Calculated properties

At the PBEsol+DMFT level, Fe2PtNi9 (P4/mmm) shows a largest lasting moment of a d shell in the paramagnet of 2.523 μB and a largest instantaneous moment of a d shell of 2.746 μB.
At the PBEsol+DMFT level, CrAs (I4₁md, No. 109) (fixed VAs cell) shows a largest lasting moment of a d shell in the paramagnet of 1.392 μB, a largest instantaneous moment of a d shell of 2.428 μB and a mass enhancement of the quasiparticles of 2.736.